First-principles data

4H-SiC (P63mc), interstitial Ir, 4H polytype, charge 0, spin 1/2, about C1 symmetry, nucleus: C with 4 Si at 1.82 to 2.06 Å and 1 Ir at 2.15 Å, 3.36 Å from the atom with the most spin
functional: PBEsol on HSE06 geometries
¹³C isotropic hyperfine parameter a<sub>iso</sub>: 0.30 MHz
¹³C anisotropic hyperfine parameter b (A∥ = a + 2b): 6.44 MHz
spin density integrated over the atom's Voronoi cell: 0.067 electrons